Computed values

Calculations on NaAuGe [Imm2] (r2SCAN-relaxed structure, a < b < c) with LAK yield a (ρ₀λ)_a, constant mean free path of 12.8 ×10⁻¹⁶ Ω m², a b-axis ρ₀λ figure of merit in the constant-mean-free-path approximation of 38.1 ×10⁻¹⁶ Ω m², a resistivity–mean free path product for transport along c, constant-λ approximation of 18.8 ×10⁻¹⁶ Ω m² and a ρλ product (constant mean free path, from the direction-averaged conductivity) of 19.1 ×10⁻¹⁶ Ω m². Calculations on MnP-type RhSi with r²SCAN (remark: not checked against measurements) yield a (ρ₀λ)_a, constant mean free path of 109 ×10⁻¹⁶ Ω m², a b-axis ρ₀λ figure of merit in the constant-mean-free-path approximation of 15.8 ×10⁻¹⁶ Ω m², a resistivity–mean free path product for transport along c, constant-λ approximation of 30.5 ×10⁻¹⁶ Ω m² and a direction-averaged ρ₀λ product (constant mean free path approximation) of 28.5 ×10⁻¹⁶ Ω m². With r²SCAN + SOC, we obtain for Ru2B3 [P6_3/mmc] (remark: not checked against measurements) a (ρ₀λ)_a, constant mean free path of 13.2 ×10⁻¹⁶ Ω m², a resistivity–mean free path product for transport along c, constant-λ approximation of 19.8 ×10⁻¹⁶ Ω m² and a direction-averaged ρ₀λ product (constant mean free path approximation) of 14.8 ×10⁻¹⁶ Ω m². With r²SCAN, we obtain for Li3Al2 [R-3m] (r2SCAN lattice parameters and atomic positions) a (ρ₀λ)_a, constant mean free path of 16.2 ×10⁻¹⁶ Ω m², a resistivity–mean free path product for transport along c, constant-λ approximation of 18.8 ×10⁻¹⁶ Ω m² and a ρλ product (constant mean free path, from the direction-averaged conductivity) of 17.0 ×10⁻¹⁶ Ω m². With r²SCAN + SOC, we obtain for Nb3Al2C [P4_132] (r2SCAN lattice parameters and atomic positions) a product of bulk resistivity and electron mean free path, ρ₀λ, for constant mean free path of 35.8 ×10⁻¹⁶ Ω m². With r²SCAN + SOC, we obtain for B19 MoRh (after r2SCAN structural relaxation, unit cell with b < a < c) (remark: the lattice has imaginary phonons at 295 K in one or more functionals) a (ρ₀λ)_a, constant mean free path of 7.08 ×10⁻¹⁶ Ω m², a b-axis ρ₀λ figure of merit in the constant-mean-free-path approximation of 5.27 ×10⁻¹⁶ Ω m², a resistivity–mean free path product for transport along c, constant-λ approximation of 7.50 ×10⁻¹⁶ Ω m² and a ρλ product (constant mean free path, from the direction-averaged conductivity) of 6.46 ×10⁻¹⁶ Ω m². Calculations on lacunar spinel GaTa4Se8 (r2SCAN lattice parameters and atomic positions) with LAK yield a product of bulk resistivity and electron mean free path, ρ₀λ, for constant mean free path of 47.5 ×10⁻¹⁶ Ω m². With RPBE, we obtain for Ta2Si [I4/mcm] (remark: not checked against measurements) a (ρ₀λ)_a, constant mean free path of 18.5 ×10⁻¹⁶ Ω m², a resistivity–mean free path product for transport along c, constant-λ approximation of 14.5 ×10⁻¹⁶ Ω m² and a direction-averaged ρ₀λ product (constant mean free path approximation) of 17.0 ×10⁻¹⁶ Ω m². With PBEsol, we obtain for TiP-type ZrAs [P63/mmc] (r2SCAN structure) a (ρ₀λ)_a, constant mean free path of 24.8 ×10⁻¹⁶ Ω m², a resistivity–mean free path product for transport along c, constant-λ approximation of 39.1 ×10⁻¹⁶ Ω m² and a ρλ product (constant mean free path, from the direction-averaged conductivity) of 28.3 ×10⁻¹⁶ Ω m². With HSE06, we obtain for Ti2Pd3 [Cmcm] (r2SCAN structure, axes c < b < a) a (ρ₀λ)_a, constant mean free path of 26.2 ×10⁻¹⁶ Ω m², a b-axis ρ₀λ figure of merit in the constant-mean-free-path approximation of 15.7 ×10⁻¹⁶ Ω m², a resistivity–mean free path product for transport along c, constant-λ approximation of 15.1 ×10⁻¹⁶ Ω m² and a ρλ product (constant mean free path, from the direction-averaged conductivity) of 17.9 ×10⁻¹⁶ Ω m². Calculations on B2 RhAl with r²SCAN (remark: not checked against measurements) yield a product of bulk resistivity and electron mean free path, ρ₀λ, for constant mean free path of 17.3 ×10⁻¹⁶ Ω m². With PBEsol, we obtain for YAl [Pm-3m] (r2SCAN structure) a product of bulk resistivity and electron mean free path, ρ₀λ, for constant mean free path of 22.0 ×10⁻¹⁶ Ω m². Calculations on Rh5Ge3 [Pbam] (r2SCAN-relaxed structure, c < a < b) with PBEsol yield a (ρ₀λ)_a, constant mean free path of 19.1 ×10⁻¹⁶ Ω m², a b-axis ρ₀λ figure of merit in the constant-mean-free-path approximation of 28.9 ×10⁻¹⁶ Ω m², a resistivity–mean free path product for transport along c, constant-λ approximation of 15.8 ×10⁻¹⁶ Ω m² and a ρλ product (constant mean free path, from the direction-averaged conductivity) of 20.0 ×10⁻¹⁶ Ω m². With PBEsol, we obtain for CaCu2Sn2 [C2/m] (relaxed using the r2SCAN functional, b the shortest axis and a the longest) a ρλ product (constant mean free path, from the direction-averaged conductivity) of 14.6 ×10⁻¹⁶ Ω m². With PBEsol, we obtain for CaPtGe2 [Immm] (r2SCAN-relaxed structure, a < b < c) a (ρ₀λ)_a, constant mean free path of 14.5 ×10⁻¹⁶ Ω m², a b-axis ρ₀λ figure of merit in the constant-mean-free-path approximation of 38.0 ×10⁻¹⁶ Ω m², a resistivity–mean free path product for transport along c, constant-λ approximation of 27.0 ×10⁻¹⁶ Ω m² and a ρλ product (constant mean free path, from the direction-averaged conductivity) of 22.6 ×10⁻¹⁶ Ω m². With PBEsol, we obtain for Pt5TlSi [P4/mmm] (r2SCAN lattice parameters and atomic positions) a (ρ₀λ)_a, constant mean free path of 12.9 ×10⁻¹⁶ Ω m², a resistivity–mean free path product for transport along c, constant-λ approximation of 16.8 ×10⁻¹⁶ Ω m² and a ρλ product (constant mean free path, from the direction-averaged conductivity) of 14.0 ×10⁻¹⁶ Ω m². With r²SCAN + SOC, we obtain for CaZnPb [P6_3/mmc] (r2SCAN lattice parameters and atomic positions) a (ρ₀λ)_a, constant mean free path of 69.8 ×10⁻¹⁶ Ω m², a resistivity–mean free path product for transport along c, constant-λ approximation of 206 ×10⁻¹⁶ Ω m² and a ρλ product (constant mean free path, from the direction-averaged conductivity) of 89.5 ×10⁻¹⁶ Ω m². With TASK, we obtain for LiPt [P-6m2] (remark: not checked against measurements) a (ρ₀λ)_a, constant mean free path of 7.03 ×10⁻¹⁶ Ω m², a resistivity–mean free path product for transport along c, constant-λ approximation of 40.0 ×10⁻¹⁶ Ω m² and a direction-averaged ρ₀λ product (constant mean free path approximation) of 9.69 ×10⁻¹⁶ Ω m². Calculations on Pt3Bi2S2 [I2_13] (r2SCAN lattice parameters and atomic positions) with PBEsol yield a product of bulk resistivity and electron mean free path, ρ₀λ, for constant mean free path of 36.3 ×10⁻¹⁶ Ω m². Calculations on B2 LuIr (r2SCAN lattice parameters and atomic positions) with HSE06 yield a product of bulk resistivity and electron mean free path, ρ₀λ, for constant mean free path of 21.9 ×10⁻¹⁶ Ω m². Calculations on LiLaSn2 [Cmcm] (r2SCAN-relaxed structure, c < a < b) with LAK yield a (ρ₀λ)_a, constant mean free path of 24.3 ×10⁻¹⁶ Ω m², a b-axis ρ₀λ figure of merit in the constant-mean-free-path approximation of 74.9 ×10⁻¹⁶ Ω m², a resistivity–mean free path product for transport along c, constant-λ approximation of 26.2 ×10⁻¹⁶ Ω m² and a ρλ product (constant mean free path, from the direction-averaged conductivity) of 32.4 ×10⁻¹⁶ Ω m². With HSE06, we obtain for VCoB3 [Cmcm] (r2SCAN-relaxed structure, c < a < b) a (ρ₀λ)_a, constant mean free path of 11.1 ×10⁻¹⁶ Ω m², a b-axis ρ₀λ figure of merit in the constant-mean-free-path approximation of 31.1 ×10⁻¹⁶ Ω m², a resistivity–mean free path product for transport along c, constant-λ approximation of 10.8 ×10⁻¹⁶ Ω m² and a ρλ product (constant mean free path, from the direction-averaged conductivity) of 13.9 ×10⁻¹⁶ Ω m². With TASK, we obtain for NbRh [P2/m] (remark: not checked against measurements; the lattice has imaginary phonons at 295 K in one or more functionals) a product of resistivity and mean free path along the a axis, (ρλ)_xx, constant-λ model of 6.60 ×10⁻¹⁶ Ω m², a resistivity–mean free path product ρλ, yy component along b, constant-λ approximation of 6.53 ×10⁻¹⁶ Ω m², a zz component of the ρλ product, constant mean free path approximation of 12.1 ×10⁻¹⁶ Ω m², a ρλ product (constant mean free path), xz of -0.149 ×10⁻¹⁶ Ω m² and a direction-averaged ρ₀λ product (constant mean free path approximation) of 7.75 ×10⁻¹⁶ Ω m². Calculations on CaGa4 [I4/mmm] (r2SCAN structure) with PBEsol yield a (ρ₀λ)_a, constant mean free path of 16.3 ×10⁻¹⁶ Ω m², a resistivity–mean free path product for transport along c, constant-λ approximation of 44.6 ×10⁻¹⁶ Ω m² and a ρλ product (constant mean free path, from the direction-averaged conductivity) of 20.7 ×10⁻¹⁶ Ω m². Calculations on Sm-type Li with r²SCAN (remark: not checked against measurements) yield a (ρ₀λ)_a, constant mean free path of 9.86 ×10⁻¹⁶ Ω m², a resistivity–mean free path product for transport along c, constant-λ approximation of 9.69 ×10⁻¹⁶ Ω m² and a direction-averaged ρ₀λ product (constant mean free path approximation) of 9.80 ×10⁻¹⁶ Ω m². With r²SCAN, we obtain for Ca5Pb3 [P6_3/mcm] (r2SCAN lattice parameters and atomic positions) a (ρ₀λ)_a, constant mean free path of 72.2 ×10⁻¹⁶ Ω m², a resistivity–mean free path product for transport along c, constant-λ approximation of 17.2 ×10⁻¹⁶ Ω m² and a ρλ product (constant mean free path, from the direction-averaged conductivity) of 35.0 ×10⁻¹⁶ Ω m². Calculations on Nb4V2Si5 [Ibam] (r2SCAN-relaxed structure, c < a < b) with r²SCAN + SOC yield a (ρ₀λ)_a, constant mean free path of 19.3 ×10⁻¹⁶ Ω m², a b-axis ρ₀λ figure of merit in the constant-mean-free-path approximation of 31.2 ×10⁻¹⁶ Ω m², a resistivity–mean free path product for transport along c, constant-λ approximation of 16.3 ×10⁻¹⁶ Ω m² and a ρλ product (constant mean free path, from the direction-averaged conductivity) of 20.6 ×10⁻¹⁶ Ω m². Calculations on rutile NbO2 (r2SCAN lattice parameters and atomic positions) with HSE06 (remark: the lattice has imaginary phonons at 295 K in one or more functionals) yield a (ρ₀λ)_a, constant mean free path of 31.6 ×10⁻¹⁶ Ω m², a resistivity–mean free path product for transport along c, constant-λ approximation of 6.89 ×10⁻¹⁶ Ω m² and a ρλ product (constant mean free path, from the direction-averaged conductivity) of 14.4 ×10⁻¹⁶ Ω m². With r²SCAN, we obtain for bcc V (remark: not checked against measurements) a product of bulk resistivity and electron mean free path, ρ₀λ, for constant mean free path of 3.52 ×10⁻¹⁶ Ω m². Calculations on CaAuBi [P6_3mc] (r2SCAN lattice parameters and atomic positions) with r²SCAN + SOC (remark: without dispersion, so weakly bound layers or chains may lie too far apart; its Fermi surface is small, so slight doping could change this greatly) yield a (ρ₀λ)_a, constant mean free path of 148 ×10⁻¹⁶ Ω m², a resistivity–mean free path product for transport along c, constant-λ approximation of 240 ×10⁻¹⁶ Ω m² and a ρλ product (constant mean free path, from the direction-averaged conductivity) of 169 ×10⁻¹⁶ Ω m². Calculations on La2Al2I [P63/mmc] (r2SCAN structure) with LAK (remark: without dispersion, so weakly bound layers or chains may lie too far apart) yield a (ρ₀λ)_a, constant mean free path of 21.7 ×10⁻¹⁶ Ω m², a resistivity–mean free path product for transport along c, constant-λ approximation of 177 ×10⁻¹⁶ Ω m² and a ρλ product (constant mean free path, from the direction-averaged conductivity) of 30.6 ×10⁻¹⁶ Ω m². With r²SCAN, we obtain for ScGe2 [Cmcm] (r2SCAN-relaxed structure, c < a < b) a (ρ₀λ)_a, constant mean free path of 12.9 ×10⁻¹⁶ Ω m², a b-axis ρ₀λ figure of merit in the constant-mean-free-path approximation of 19.4 ×10⁻¹⁶ Ω m², a resistivity–mean free path product for transport along c, constant-λ approximation of 9.55 ×10⁻¹⁶ Ω m² and a ρλ product (constant mean free path, from the direction-averaged conductivity) of 12.8 ×10⁻¹⁶ Ω m².